Calculated properties

When a (001) film of Mn₂Fe₃ (≈13-Å-thick layer, film plane {310} in the underlying cubic frame, outermost Mn exchanged for Ti) is calculated with PBEsol (remark: doubtful), the net magnetic moment μ is 1.31 μ_B/atom.

We ran LDA on ordered Hf₀.₅Zr₁.₅Ga [Fmm2] (remark: doubtful: it includes the strain energy of another functional's geometry) and found that its formation energy is -0.48 eV per atom.

When a neutral S vacancy (next to 2 Sn and 1 Zr) in a sheet of ZrSn₂S₆ (27-atom supercell, elemental reference states) is calculated with PBE (remark: doubtful: it includes the strain energy of another functional's geometry), the defect formation energy is 1.39 eV.

When LaGaO₃ [I4/mcm] is calculated with MACE-MPA-0 (machine-learned potential), the formation energy is -2.83 eV per atom.